First-principles data

CdAlCl4 [P-1, #2] by DD-r2SCANH with spin-orbit coupling -> calculated band-gap energy 5.3 eV
Th2Al [I4/mcm, #140] by DFT (PBE) -> calculated band-gap energy 0.0 eV; vs measured: band gap = 0 eV (C16 (Al2Cu type), a metal, no gap)
KBiF4 [P4/mmm, #123] by hybrid DFT (HSE06) -> calculated band-gap energy 5.0 eV
Cs4Sb2O5 [Cm, #8] by DFT (r2SCAN) -> calculated band-gap energy 3.1 eV
Rb2MgSiTe4 [I-42m, #121] by hybrid DFT (HSE06) -> calculated band-gap energy 2.2 eV
NaLaSe2 [R-3m] by hybrid DFT (HSE06) -> calculated band-gap energy 2.8 eV
Gd2TeS2 [Immm, #71] by r2SCAN+rVV10 -> calculated band-gap energy 2.1 eV
BiInF8 [P6_222, #180] by hybrid DFT (HSE06) -> calculated band-gap energy 3.8 eV